Calculated properties

Q: What does r²SCAN+rVV10 give for the SiH (0001) surface in P-3m1 (terminated by H over Si)?
A: The specific surface energy is 0.08 J m⁻².

Q: What does r2SCAN give for the YRh2Ge2 (101) surface in I4/mmm (terminated by a half layer of Y over Rh)?
A: The specific surface energy is 1.69 J m⁻².

Q: What does r²SCAN+rVV10 give for the ordered BaSe0.5S0.5 (21-34) surface in R-3m (terminated by Ba2SeS over Ba2SeS)?
A: The specific surface energy is 0.66 J m⁻².

Task: estimate the r2SCAN result for the YHg2 (0001) surface in P6/mmm (terminated by a half layer of Hg over Y).
Answer: specific surface energy 1.03 J m⁻²

Task: estimate the r2SCAN result for the Zn2PN3 (110) surface in Cmc2_1 (terminated by a half layer of Zn over N).
Answer: specific surface energy 2.05 J m⁻²

Task: estimate the r2SCAN result for the Gd6BiO12 (0001) surface in R-3 (terminated by 3 O over 3 O and 3 Gd).
Answer: specific surface energy 0.87 J m⁻²

Task: estimate the r2SCAN result for the V2C (100) surface in Pnma (terminated by V over C).
Answer: specific surface energy 3.62 J m⁻²

Task: estimate the r2SCAN result for the TaW (310) surface in C2/m (terminated by TaW over TaW).
Answer: specific surface energy 3.05 J m⁻²

Q: What does r²SCAN+rVV10 give for the Ba2LaAlSe5 (010) surface in Cmc2_1 (terminated by Se over Se)?
A: The specific surface energy is 0.57 J m⁻².

Task: estimate the r2SCAN result for the Eu5Sn3H (101) surface in I4/mcm (terminated by a half layer of Eu over a half layer of SnH, a half layer of Eu, Sn and Eu).
Answer: specific surface energy 0.82 J m⁻²

Q: What does r2SCAN give for the Heusler UAu2In (100) surface (terminated by a half layer of Au over UIn)?
A: The specific surface energy is 1.26 J m⁻².

Q: What does r2SCAN give for the SrPtIn (001) surface in Pnma (terminated by Sr over Pt)?
A: The specific surface energy is 0.91 J m⁻².

Task: estimate the r2SCAN result for the SrCaCuGeSi2 (010) surface in Fmmm (terminated by a half layer of SrCa over CuGeSi2).
Answer: specific surface energy 1.18 J m⁻²

Task: estimate the r2SCAN result for the ScTiN2 (110) surface in P4/mmm (terminated by ScTiN2 over ScTiN2).
Answer: specific surface energy 1.30 J m⁻²

Task: estimate the r2SCAN result for the monoclinic NdNbO4 (110) surface (terminated by NdO over O).
Answer: specific surface energy 1.22 J m⁻²

Task: estimate the r²SCAN+rVV10 result for the BaInP (001) surface in Pnma (terminated by In over Ba).
Answer: specific surface energy 0.68 J m⁻²